Within r2SCAN+rVV10, the reaction C3H9OSi* + H2O → C3H10OSi + OH* at a full inhibitor layer of (dimethylamino)trimethylsilane (bound by SiMe3(NMe2) + H* → SiC3H9* + C2H7N; 2.7 per nm²) on amorphous Al$_{2}$O$_{3}$ surface with an OH density of 7.2 nm⁻² (1.11 nm² cell) (remark: one patch of a glass that a learned potential made; other bonds change too; the slab has a lower form) is found to have a net Bader charge of the reacting Al atom at the TS of 2.60 e and a net Bader charge of the reacting H atom at the TS of 0.64 e.